DFT results

A (0001) film of La2Pd6P (about 11 Å thick (on the ordered crystal's own axes), with Ni for the outermost Pd) was studied in TASK, where its vacuum work function equals 3.2 eV. A neutral Cu-on-In antisite (14-fold site) in TiCu5In2 intermetallic (space group P4/mmm) (32-atom cell, from the pure elements) was studied in hybrid DFT (HSE06) (remark: doubtful: it includes the strain energy of another functional's geometry), where its defect formation enthalpy ΔHf equals 0.4 eV. Sn2Cd2S2TeSe (space group Pmm2) was studied in MACE-MPA-0 (machine-learned potential), where its excess enthalpy over a mechanical mixture of Pmmn SnCdSSe and Pmmn SnCdSTe equals 4.315 meV/atom. Within DFT (r2SCAN), a neutral missing Si atom in lanthanum rhodium indium silicide La3RhIn3Si2 (space group P31m) (27-atom cell, from the pure elements) is found to have a defect formation enthalpy ΔHf of 1.5 eV.